InGaZnO₄ quenched into the amorphous state at 270 K ps⁻¹, O atom (bonded to 2 In, 1 Ga and 1 Zn; 2.69 Å from the defect) at an O vacancy holding one H (charge +1; as H on metal; the missing O was bonded to 2 In and 1 Ga; nearest metals Ga at 1.5 Å, In at 2.2 Å, In at 2.7 Å, Ga at 3.5 Å and Ga at 3.6 Å) by HSE06 on r2SCAN geometries (remark: such values missed their lab check; a learned potential made the glass) → nuclear quadrupole coupling constant C_Q of ¹⁷O 4.54 MHz